With TASK, we obtain for delta-Al$_3$Pd$_2$ (remark: not checked against measurements) a Sharvin conductance per unit area through the (0001) plane of 0.413 ×10¹⁵ S/m², a Sharvin conductance per unit area through the (10-10) plane of 0.538 ×10¹⁵ S/m², a Sharvin conductance per unit area through the (11-20) plane of 0.533 ×10¹⁵ S/m², a Sharvin conductance per unit area through the (10-11) plane of 0.507 ×10¹⁵ S/m² and an orientation-averaged ballistic conductance per unit area of 0.500 ×10¹⁵ S/m².

With LAK, we obtain for PtBaSi$_3$ (I4mm) (structure optimized with r2SCAN) a Sharvin conductance per unit area through the (001) plane of 0.342 ×10¹⁵ S/m², a Sharvin conductance per unit area through the (100) plane of 0.484 ×10¹⁵ S/m², a Sharvin conductance per unit area through the (110) plane of 0.480 ×10¹⁵ S/m², a Sharvin conductance per unit area through the (101) plane of 0.472 ×10¹⁵ S/m² and a Sharvin conductance per unit area through the (111) plane of 0.472 ×10¹⁵ S/m².

With DFT-PBEsol, we obtain for Cu$_3$SbS$_4$ (Pmn2$_1$) (r2SCAN-optimized geometry, lattice parameters a > b > c) (remark: its Fermi surface is small, so slight doping could change this greatly; it has a gap, or nearly one, in some functional, so may be no metal) a Sharvin conductance per unit area through the (111) plane of 0.0295 ×10¹⁵ S/m².

With DFT-r2SCAN, we obtain for Ni$_2$CaSi$_2$ (I4/mmm) (remark: not checked against measurements) a Sharvin conductance per unit area through the (001) plane of 0.643 ×10¹⁵ S/m², a Sharvin conductance per unit area through the (100) plane of 0.831 ×10¹⁵ S/m², a Sharvin conductance per unit area through the (110) plane of 0.797 ×10¹⁵ S/m², a Sharvin conductance per unit area through the (101) plane of 0.829 ×10¹⁵ S/m², a Sharvin conductance per unit area through the (111) plane of 0.809 ×10¹⁵ S/m² and an orientation-averaged ballistic conductance per unit area of 0.793 ×10¹⁵ S/m².

Calculations on PtSn4-type Sn$_4$Ir (r²SCAN meta-GGA geometry, axes labelled b, a, c from longest to shortest) with DFT-r2SCAN yield a Sharvin conductance per unit area through the (001) plane of 0.380 ×10¹⁵ S/m², a Sharvin conductance per unit area through the (100) plane of 0.392 ×10¹⁵ S/m², a Sharvin conductance per unit area through the (010) plane of 0.314 ×10¹⁵ S/m², a Sharvin conductance per unit area through the (110) plane of 0.395 ×10¹⁵ S/m², a Sharvin conductance per unit area through the (101) plane of 0.406 ×10¹⁵ S/m² and a Sharvin conductance per unit area through the (011) plane of 0.390 ×10¹⁵ S/m².

Calculations on IrSrP (P2$_1$3) (structure optimized with r2SCAN) with r2SCAN + spin-orbit coupling yield a Sharvin conductance per unit area through the (001) plane of 0.178 ×10¹⁵ S/m², a Sharvin conductance per unit area through the (110) plane of 0.187 ×10¹⁵ S/m² and a Sharvin conductance per unit area through the (111) plane of 0.197 ×10¹⁵ S/m².

Calculations on B2 PdAl (Pm-3m) with DFT-HSE06 (remark: not checked against measurements) yield a Sharvin conductance per unit area through the (001) plane of 0.907 ×10¹⁵ S/m², a Sharvin conductance per unit area through the (110) plane of 0.922 ×10¹⁵ S/m², a Sharvin conductance per unit area through the (111) plane of 0.957 ×10¹⁵ S/m² and an orientation-averaged ballistic conductance per unit area of 0.927 ×10¹⁵ S/m².

Calculations on SrAuCd (Pnma) (r2SCAN structure, axes b < a < c) with r2SCAN + spin-orbit coupling yield a Sharvin conductance per unit area through the (111) plane of 0.408 ×10¹⁵ S/m².

With DFT-HSE06, we obtain for CuLaSi (P6$_3$/mmc) (structure optimized with r2SCAN) a Sharvin conductance per unit area through the (0001) plane of 0.104 ×10¹⁵ S/m², a Sharvin conductance per unit area through the (10-10) plane of 0.202 ×10¹⁵ S/m², a Sharvin conductance per unit area through the (11-20) plane of 0.202 ×10¹⁵ S/m² and a Sharvin conductance per unit area through the (10-11) plane of 0.193 ×10¹⁵ S/m².

With DFT-HSE06, we obtain for ZnHf$_5$Sb$_3$ (P6$_3$/mcm) (structure optimized with r2SCAN) a Sharvin conductance per unit area through the (0001) plane of 0.269 ×10¹⁵ S/m², a Sharvin conductance per unit area through the (10-10) plane of 0.265 ×10¹⁵ S/m², a Sharvin conductance per unit area through the (11-20) plane of 0.267 ×10¹⁵ S/m² and a Sharvin conductance per unit area through the (10-11) plane of 0.285 ×10¹⁵ S/m².

With LAK, we obtain for Sn$_3$Zr$_5$N (P6$_3$/mcm) (structure optimized with r2SCAN) a Sharvin conductance per unit area through the (0001) plane of 0.355 ×10¹⁵ S/m², a Sharvin conductance per unit area through the (10-10) plane of 0.239 ×10¹⁵ S/m², a Sharvin conductance per unit area through the (11-20) plane of 0.241 ×10¹⁵ S/m² and a Sharvin conductance per unit area through the (10-11) plane of 0.326 ×10¹⁵ S/m².

Calculations on Os$_2$SrP$_2$ (I4/mmm) (structure optimized with r2SCAN) with DFT-r2SCAN yield a Sharvin conductance per unit area through the (001) plane of 0.296 ×10¹⁵ S/m², a Sharvin conductance per unit area through the (100) plane of 0.400 ×10¹⁵ S/m², a Sharvin conductance per unit area through the (110) plane of 0.383 ×10¹⁵ S/m², a Sharvin conductance per unit area through the (101) plane of 0.394 ×10¹⁵ S/m² and a Sharvin conductance per unit area through the (111) plane of 0.378 ×10¹⁵ S/m².

Calculations on InPdSr (Pnma) (relaxed using the r2SCAN functional, b the shortest axis and c the longest) with r2SCAN + spin-orbit coupling yield a Sharvin conductance per unit area through the (111) plane of 0.456 ×10¹⁵ S/m².

With LAK, we obtain for Ni$_3$Sb (Pmmn) (r2SCAN-relaxed structure, a < c < b) a Sharvin conductance per unit area through the (111) plane of 0.900 ×10¹⁵ S/m².

With r2SCAN + spin-orbit coupling, we obtain for NiLaSi$_2$ (Cmcm) (r²SCAN meta-GGA geometry, axes labelled b, a, c from longest to shortest) a Sharvin conductance per unit area through the (111) plane of 0.529 ×10¹⁵ S/m².

Calculations on hexagonal dipalladium silicide with DFT-r2SCAN (remark: not checked against measurements) yield a Sharvin conductance per unit area through the (0001) plane of 0.483 ×10¹⁵ S/m², a Sharvin conductance per unit area through the (10-10) plane of 0.359 ×10¹⁵ S/m², a Sharvin conductance per unit area through the (11-20) plane of 0.368 ×10¹⁵ S/m², a Sharvin conductance per unit area through the (10-11) plane of 0.445 ×10¹⁵ S/m² and an orientation-averaged ballistic conductance per unit area of 0.403 ×10¹⁵ S/m².

With DFT-r2SCAN, we obtain for GaAu$_2$ (Cmc2$_1$) (r2SCAN-relaxed structure, a < c < b) a Sharvin conductance per unit area through the (001) plane of 0.283 ×10¹⁵ S/m², a Sharvin conductance per unit area through the (100) plane of 0.321 ×10¹⁵ S/m², a Sharvin conductance per unit area through the (010) plane of 0.299 ×10¹⁵ S/m², a Sharvin conductance per unit area through the (110) plane of 0.319 ×10¹⁵ S/m², a Sharvin conductance per unit area through the (101) plane of 0.312 ×10¹⁵ S/m² and a Sharvin conductance per unit area through the (011) plane of 0.289 ×10¹⁵ S/m².

With LAK, we obtain for AlY$_3$C$_3$ (Pmma) (relaxed using the r2SCAN functional, b the shortest axis and c the longest) (remark: without dispersion, so weakly bound layers or chains may lie too far apart) a Sharvin conductance per unit area through the (001) plane of 0.197 ×10¹⁵ S/m², a Sharvin conductance per unit area through the (100) plane of 0.310 ×10¹⁵ S/m², a Sharvin conductance per unit area through the (010) plane of 0.314 ×10¹⁵ S/m², a Sharvin conductance per unit area through the (110) plane of 0.352 ×10¹⁵ S/m², a Sharvin conductance per unit area through the (101) plane of 0.294 ×10¹⁵ S/m² and a Sharvin conductance per unit area through the (011) plane of 0.306 ×10¹⁵ S/m².

Calculations on PbTi$_2$C MAX phase with r2SCAN + spin-orbit coupling (remark: not checked against measurements) yield a Sharvin conductance per unit area through the (0001) plane of 0.209 ×10¹⁵ S/m², a Sharvin conductance per unit area through the (10-10) plane of 0.672 ×10¹⁵ S/m², a Sharvin conductance per unit area through the (11-20) plane of 0.669 ×10¹⁵ S/m², a Sharvin conductance per unit area through the (10-11) plane of 0.663 ×10¹⁵ S/m² and an orientation-averaged ballistic conductance per unit area of 0.558 ×10¹⁵ S/m².

With LAK, we obtain for Ni$_2$YP$_2$ (I4/mmm) (structure optimized with r2SCAN) a Sharvin conductance per unit area through the (001) plane of 0.511 ×10¹⁵ S/m², a Sharvin conductance per unit area through the (100) plane of 0.443 ×10¹⁵ S/m², a Sharvin conductance per unit area through the (110) plane of 0.434 ×10¹⁵ S/m², a Sharvin conductance per unit area through the (101) plane of 0.467 ×10¹⁵ S/m² and a Sharvin conductance per unit area through the (111) plane of 0.449 ×10¹⁵ S/m².

Calculations on CdHf (P4/nmm) (structure optimized with r2SCAN) with DFT-PBEsol yield a Sharvin conductance per unit area through the (001) plane of 0.410 ×10¹⁵ S/m², a Sharvin conductance per unit area through the (100) plane of 0.522 ×10¹⁵ S/m², a Sharvin conductance per unit area through the (110) plane of 0.564 ×10¹⁵ S/m², a Sharvin conductance per unit area through the (101) plane of 0.520 ×10¹⁵ S/m² and a Sharvin conductance per unit area through the (111) plane of 0.568 ×10¹⁵ S/m².

With DFT-PBEsol, we obtain for SrPd2Bi2 (P4/nmm) (r2SCAN structure) (remark: without dispersion, so weakly bound layers or chains may lie too far apart) a Sharvin conductance per unit area through the (001) plane of 0.224 ×10¹⁵ S/m², a Sharvin conductance per unit area through the (100) plane of 0.450 ×10¹⁵ S/m², a Sharvin conductance per unit area through the (110) plane of 0.437 ×10¹⁵ S/m², a Sharvin conductance per unit area through the (101) plane of 0.434 ×10¹⁵ S/m² and a Sharvin conductance per unit area through the (111) plane of 0.428 ×10¹⁵ S/m².

Calculations on HgPt (P4/mmm) (structure optimized with r2SCAN) with LAK yield a Sharvin conductance per unit area through the (001) plane of 0.793 ×10¹⁵ S/m², a Sharvin conductance per unit area through the (100) plane of 0.597 ×10¹⁵ S/m², a Sharvin conductance per unit area through the (110) plane of 0.510 ×10¹⁵ S/m², a Sharvin conductance per unit area through the (101) plane of 0.602 ×10¹⁵ S/m² and a Sharvin conductance per unit area through the (111) plane of 0.578 ×10¹⁵ S/m².

With LAK, we obtain for Ga$_8$CoY$_2$ (P4/mmm) (structure optimized with r2SCAN) a Sharvin conductance per unit area through the (001) plane of 0.299 ×10¹⁵ S/m², a Sharvin conductance per unit area through the (100) plane of 0.570 ×10¹⁵ S/m², a Sharvin conductance per unit area through the (110) plane of 0.595 ×10¹⁵ S/m², a Sharvin conductance per unit area through the (101) plane of 0.549 ×10¹⁵ S/m² and a Sharvin conductance per unit area through the (111) plane of 0.579 ×10¹⁵ S/m².

Calculations on MgCu2-type Pt$_2$Sr (structure optimized with r2SCAN) with DFT-PBEsol yield a Sharvin conductance per unit area through the (001) plane of 0.616 ×10¹⁵ S/m², a Sharvin conductance per unit area through the (110) plane of 0.630 ×10¹⁵ S/m² and a Sharvin conductance per unit area through the (111) plane of 0.602 ×10¹⁵ S/m².

With DFT-r2SCAN, we obtain for RuNbP (Pnma) (relaxed using the r2SCAN functional, b the shortest axis and c the longest) a Sharvin conductance per unit area through the (111) plane of 0.199 ×10¹⁵ S/m².

With RPBE, we obtain for RuScSi (Pnma) (remark: not checked against measurements) a Sharvin conductance per unit area through the (001) plane of 0.525 ×10¹⁵ S/m², a Sharvin conductance per unit area through the (100) plane of 0.384 ×10¹⁵ S/m², a Sharvin conductance per unit area through the (010) plane of 0.671 ×10¹⁵ S/m², a Sharvin conductance per unit area through the (110) plane of 0.604 ×10¹⁵ S/m², a Sharvin conductance per unit area through the (101) plane of 0.472 ×10¹⁵ S/m² and a Sharvin conductance per unit area through the (011) plane of 0.650 ×10¹⁵ S/m².

With r2SCAN + spin-orbit coupling, we obtain for LuNi2Si2 (I4/mmm) (r2SCAN structure) a Sharvin conductance per unit area through the (001) plane of 0.873 ×10¹⁵ S/m², a Sharvin conductance per unit area through the (100) plane of 0.697 ×10¹⁵ S/m², a Sharvin conductance per unit area through the (110) plane of 0.665 ×10¹⁵ S/m², a Sharvin conductance per unit area through the (101) plane of 0.740 ×10¹⁵ S/m² and a Sharvin conductance per unit area through the (111) plane of 0.694 ×10¹⁵ S/m².

Calculations on CuZr$_4$P (P4/mcc) (structure optimized with r2SCAN) with DFT-HSE06 yield a Sharvin conductance per unit area through the (001) plane of 0.483 ×10¹⁵ S/m², a Sharvin conductance per unit area through the (100) plane of 0.340 ×10¹⁵ S/m², a Sharvin conductance per unit area through the (110) plane of 0.350 ×10¹⁵ S/m², a Sharvin conductance per unit area through the (101) plane of 0.452 ×10¹⁵ S/m² and a Sharvin conductance per unit area through the (111) plane of 0.436 ×10¹⁵ S/m².

With DFT-r2SCAN, we obtain for LiIr (P-6m2) (r2SCAN structure) a Sharvin conductance per unit area through the (0001) plane of 0.0718 ×10¹⁵ S/m², a Sharvin conductance per unit area through the (10-10) plane of 1.16 ×10¹⁵ S/m², a Sharvin conductance per unit area through the (11-20) plane of 1.22 ×10¹⁵ S/m² and a Sharvin conductance per unit area through the (10-11) plane of 1.02 ×10¹⁵ S/m².

With LAK, we obtain for L12 AgPt$_3$ (remark: not checked against measurements) a Sharvin conductance per unit area through the (001) plane of 1.05 ×10¹⁵ S/m², a Sharvin conductance per unit area through the (110) plane of 1.05 ×10¹⁵ S/m², a Sharvin conductance per unit area through the (111) plane of 1.03 ×10¹⁵ S/m² and an orientation-averaged ballistic conductance per unit area of 1.05 ×10¹⁵ S/m².

With LAK, we obtain for InAu$_3$ (Pmmn) (cell chosen so that a < b) (remark: not checked against measurements) a Sharvin conductance per unit area through the (001) plane of 0.736 ×10¹⁵ S/m², a Sharvin conductance per unit area through the (100) plane of 0.832 ×10¹⁵ S/m², a Sharvin conductance per unit area through the (010) plane of 0.819 ×10¹⁵ S/m², a Sharvin conductance per unit area through the (110) plane of 0.843 ×10¹⁵ S/m², a Sharvin conductance per unit area through the (101) plane of 0.812 ×10¹⁵ S/m² and a Sharvin conductance per unit area through the (011) plane of 0.783 ×10¹⁵ S/m².